Simulation summary

Q: What does r²SCAN (VASP, on a learned potential's structure, cutoff ev: 450, grain ang: 14, mesh ang: 32, relaxed ang: 10, semicore: True) give for the Ru grain boundary on (11-21) with interstitial hole 1 occupied by C?
A: The segregation energy normalized by the number of defects is -0.56 eV and the grain boundary energy is 0.59 J m⁻².

Task: estimate the DFT (r2SCAN) result for a Σ3(112) grain boundary in Cu with O in hole 1 and O in hole 2 and O for its tight atom.
Answer: segregation energy normalized by the number of defects -1.11 eV and GB excess volume 1.81 Å